Calculated properties

crystal; space group; system; theory; remark; result
NiSi; Pnma; free-standing (001) nanofilm (thickness 1.67 nm), 24-atomic-layer slab, Si-terminated on both sides, unrelaxed spacing of 0.59 Å to the subsurface Ni layer, T = 300 K, transport along [010], projected onto atomic spheres; r²SCAN; a slightly lower magnetic state may exist; "share of the ballistic conductance (layer 7 from the top, Ni) 6.0 %; share of the ballistic conductance (layer 8 from the top, Si) 1.5 %; share of the ballistic conductance (layer 9 from the top, Si) 1.5 %; share of the ballistic conductance (layer 10 from the top, Ni) 5.5 %; share of the ballistic conductance (layer 11 from the top, Ni) 5.9 %; share of the ballistic conductance (layer 12 from the top, Si) 1.3 %"
amorphous form of In2O3; -; "O atom (bonded to 4 In; 2.72 Å from the defect) at an O vacancy (charge +2; the missing O was bonded to 4 In; nearest metals In at 2.1 Å, In at 2.2 Å, In at 2.9 Å, In at 3.0 Å and In at 3.9 Å)"; LAK on r²SCAN geometries; "such values missed their lab check; a learned potential made the glass"; quadrupole coupling C_Q of ¹⁷O 1.27 MHz
initially unpassivated iridium (111) surface with sulfur adsorbed to an areal density of 7.9 atoms/nm²; -; 0.76 nm^2 surface supercell; r²SCAN+rVV10; -; "mean Bader charge (added S bonded to 3 Ir, in an fcc hollow) -0.24 e; mean S-Ir bond length (added S bonded to 3 Ir, in an fcc hollow) 2.291 Å"
gas-phase dissociation MoOCl(NEt2) → MoCl(NEt2) + O; -; -; r²SCAN-D4//ωB97X-D3(BJ); "not checked against measurements; a ground state's spin is unsure"; bond dissociation energy at 0 K 6.64 eV
Cl substituting for Al at the Σ5 (210)[001] symmetric tilt grain boundary in CsCl-type NiAl; -; 2.73 solute atoms per nm²; PBEsol + Landauer transport; "the same calculation in r2SCAN missed its lab check on pure metals' clean boundaries; may not be converged"; "specific resistance added to the clean boundary's 0.134 fΩ m²; specific resistance 0.917 fΩ m²; mean electron reflection probability 48.4 %; Landauer conductance per area 0.5277 ×10¹⁵ S/m²"
a-SiO2 functionalized with OH at 4.1 groups/nm²; -; "C atom (in a molecule with no bond to the surface; bonded to 3 H and C; C-C 1.52 Å; one of 2 alike) of intact adsorbed Zr(NEtMe)4, adsorbed at an areal density of 0.69/nm²"; PBEsol ΔSCF on r²SCAN+rVV10 geometries; "not checked against measurements; one small patch, and a learned potential made the glass; the surface is metastable, as it has a lower form; at best metastable, as a reacted form is lower"; core-level C 1s binding-energy shift (relative to C bonded to 3 H and C in gaseous Zr(NEtMe)4) 0.02 eV
4-layer WS2 with AbA BcB CbC BcB stacking; -; stacking notation starts at the bottom, capitals mark anions; r²SCAN+rVV10; -; "spacing between the facing atomic planes of layers 1 and 2 (from the bottom) 3.127 Å; spacing between the facing atomic planes of layers 2 and 3 (from the bottom) 3.127 Å; spacing between the facing atomic planes of layers 3 and 4 (from the bottom) 3.134 Å"
rock-salt MgO; -; Zn_Mg center, charge 0, atom: Mg with 6 O at 2.10 Å, 3.0 Å from the defect; PBEsol ΔSCF on r²SCAN geometries; "such values missed their lab check, which had only other elements; the frozen core may make Mg's shifts 10 to 20% too large"; core-level Mg 2p binding-energy shift (relative to the perfect crystal) 0.01 eV